Q: What does DD-r2SCANH give for GaAlSi2O6 (P31m)?
A: The computed band gap is 7.0 eV.

Task: estimate the BEEF-vdW result for Co4Ni (I4/m).
Answer: computed band gap 0.0 eV

Task: estimate the DFT-r2SCAN result for ordered In0.625Al0.375Sb (R3m).
Answer: computed band gap 0.5 eV

Q: What does DFT-PBEsol give for MgScTiCSn (Pmmm) (+2.25% uniaxial strain along [010], other dimensions held)?
A: The computed band gap is 0.0 eV.

Task: estimate the r2SCAN+SOC result for Pt6ZnGa (Cmmm).
Answer: computed band gap 0.0 eV

Task: estimate the DFT-HSE06 result for Fe3MgSn2 (P6/mmm).
Answer: computed band gap 0.0 eV

Q: What does DFT (LDA) give for Zn3SSeTe (Cm) (+2.25% shear strain between [001] and [010])?
A: The computed band gap is 1.1 eV.

Task: estimate the DFT-HSE06 result for SnHgAg2S2TeSe (P1).
Answer: computed band gap 0.6 eV

Task: estimate the DFT-r2SCAN result for Tl2H2I3Br (Fmm2).
Answer: computed band gap 2.3 eV

Task: estimate the HSE06+D3(BJ) result for Ti2SiAsTe2 (P-4m2).
Answer: computed band gap 0.0 eV

Q: What does DFT-PBEsol give for Ti3Zn2Sn (P4/mmm)?
A: The computed band gap is 0.0 eV.

Task: estimate the DFT-HSE06 result for BiLu2SbO6 (R3) (under biaxial strain of +1% in the (0001) plane, other dimensions fixed).
Answer: computed band gap 4.1 eV